Calculated properties

Compound, Case, Functional, Remark, Shortest W–W bond length [Å], d_max(W–W) [Å], Distance from surface W to the bonded O atom of the adsorbate [Å]
adsorbate-free W (110) facet, "surface W atom (bonded to 10 W, and to O of the adsorbate; level with the adsorbate-free surface's top heavy atom) beside the adsorbed product of the step MoO2Cl2 → MoO2Cl* + Cl*, θ = 0.88 nm⁻²", r2SCAN+rVV10, the product may have lower forms, 2.68, 3.28, 2.19